First-principles data

RPBE//r²SCAN+rVV10 run on otherwise clean (110)-oriented InAs surface, reaction C2H5* → C2H5(g) (desorption of a radical) at a surface In atom, with a bare neighbouring As atom, 1.57 nm² surface cell (remark: not checked against measurements) finished: ΔE_des = 0.49 eV
HSE06-D3(BJ)//r²SCAN+rVV10 run on otherwise clean GaAs(110), reaction C2H5* → C2H5(g) (desorption of a radical) at a surface Ga atom, a neighbouring As bears nothing, 1.35 nm² cell (remark: not checked against measurements) finished: ΔE_des = 1.26 eV
rev-vdW-DF2//r²SCAN+rVV10 run on otherwise clean (110)-oriented GaP surface, reaction Ga(CH3)2* → GaCH3* + CH3(g) (desorption of a radical) at a surface P atom, 1.25 nm² surface cell (remark: not checked against measurements) finished: ΔE_des = 2.60 eV
RPBE//r²SCAN+rVV10 run on otherwise clean 2×2 reconstruction of the InP(111)A face, reaction CH3* → CH3(g) (desorption of a radical) at a surface In atom, with a bare neighbouring P atom, 1.80 nm² surface cell (remark: not checked against measurements) finished: ΔE_des = 0.93 eV